Simulation summary

| formula | symmetry | case | functional | result |
|---|---|---|---|---|
| CuInTe<sub>2</sub> | Pmc2<sub>1</sub> | - | r2SCAN+rVV10 | net magnetization 0.00 Bohr magnetons per atom |
| CuNiO2 | C2/m | - | r2SCAN+U | K<sub>0</sub> 175 GPa |
| CoRhGe<sub>2</sub>(101) | Pmn2<sub>1</sub> | - | RPBE | non-dissociative H<sub>2</sub> adsorption energy with the RPBE functional -0.07 eV |
| Sr3(BO3)As | P63/mmc | - | HSE06 hybrid DFT | calculated band gap 2.78 eV |
| TiSi5O12 | P2 | - | r2SCAN meta-GGA | average volume per atom 13.5 Å³ per atom |
| alpha-AgGaO<sub>2</sub> | - | Zn substituting for Ga | the study of a defect (r2SCAN, against HSE06's band edges) | E<sub>form</sub> (mid-gap Fermi level, growth conditions favoring the defect) 1.15 eV |
| Ag3Sn5P6 | R3m | - | r2SCAN meta-GGA | calculated band gap 0.00 eV |
| Co₅ZnGeSi | Pmmn, No. 59 | - | r2SCAN meta-GGA | enthalpy of formation -0.12 eV atom⁻¹ |
| Lu<sub>17</sub>Al<sub>15</sub>O<sub>48</sub> | R-3 | - | HSE06 hybrid DFT | calculated E<sub>g</sub>^dir 6.03 eV; calculated energy gap including spin-orbit interaction 6.00 eV |
| La<sub>2</sub>TiN<sub>3</sub>(013) | Immm | - | r2SCAN meta-GGA | E<sub>surf</sub> 0.57 J m-2 |
| ScNi<sub>4</sub>Si(131) | Cmmm | non-spin-polarized | DFT (PBEsol) | E<sub>surf</sub> 2.18 J m-2 |
| LiSr3NH4 | I4/mcm | - | r2SCAN meta-GGA | calculated band gap 0.70 eV |